Computed values

With PBEsol, we obtain for a neutral Sn-on-Ge antisite in La2SnGe2 (P4/mbm) (30-atom cell) a density of states within about 0.4 eV of the Fermi level of 0.457 states/eV per atom.
Calculations on VPd2Zn (No. 123) with HSE12 yield a density of states within about 0.4 eV of the Fermi level of 0.372 states/eV per atom.
Calculations on the As_Sn defect in Ba2Sr3Ga5Sn (No. 187) (1 in 4) with r²SCAN+SOC (remark: doubtful) yield a density of states within about 0.4 eV of the Fermi level of 0.265 states/eV per atom.
Calculations on a neutral P vacancy in CeNi2P2 (I4/mmm) (25-atom cell) with HSEsol (remark: doubtful: the average over energy may be far from the value at the Fermi level itself, and can even change the other way) yield a density of states within about 0.4 eV of the Fermi level of 0.426 states/eV per atom.
With HSE06, we obtain for the Mn_Sb defect in Y6Sb2As3Te (No. 2) (1 in 6) a density of states within about 0.4 eV of the Fermi level of 0.266 states/eV per atom, a spin polarisation near the Fermi level of -5.37 %, a net spin moment of the cell of 4.01 μB and a largest spin moment on one atom of 4.321 μB.
With HSE06, we obtain for In substituting for Ge (next to 6 Cu and 3 Sc) in ScCuGe (P-62m) (16.7% In) a density of states within about 0.4 eV of the Fermi level of 0.210 states/eV per atom.
Calculations on Sc2GeTe (No. 194) with LDA yield a density of states within about 0.4 eV of the Fermi level of 0.300 states/eV per atom.
With optB86b-vdW, we obtain for the Vac_Al^{0} defect (12-fold site) in In6Al7 (No. 166) (26-atom cell) a density of states within about 0.4 eV of the Fermi level of 0.416 states/eV per atom.
With HISS, we obtain for PdNb2TeSe5 (No. 8) a density of states within about 0.4 eV of the Fermi level of 0.112 states/eV per atom.
Calculations on the Ca_Sn defect in NiAs-type IrSn (6.25% Ca) with HSE12s (remark: doubtful: differences from other cells or methods may come from unequal k-meshes, smearings or other settings) yield a density of states within about 0.4 eV of the Fermi level of 0.308 states/eV per atom.
Calculations on the P_Ge defect (next to 2 Ge and 2 Sn) in SnGe4C (No. 119) (1 in 20) with WC yield a density of states within about 0.4 eV of the Fermi level of 0.193 states/eV per atom.
Calculations on the As_Si defect (site 3 of 4) in ordered Sn0.125Ge0.625Si0.25 (No. 156) (6.25% As) with PBEsol yield a density of states within about 0.4 eV of the Fermi level of 0.156 states/eV per atom.